Simulation summary

formula  space group  theory  result
monoclinic Cs2Mn3Br8  C2/m, no. 12  hybrid DFT (HSE06)  maximum absolute local magnetic moment on Mn (atomic-sphere integration) 4.56 μB
cubic GaMo4Te4S4  F-43m, no. 216  hybrid DFT (HSE06)  maximum absolute local magnetic moment on Mo (atomic-sphere integration) 0.21 μB
triclinic Li4RhO4  P-1, no. 2  hybrid DFT (HSE06)  maximum absolute local magnetic moment on Rh (atomic-sphere integration) 0.59 μB
monoclinic KSrCoCl5  C2/c, no. 15  hybrid DFT (HSE06)  maximum absolute local magnetic moment on Co (atomic-sphere integration) 2.61 μB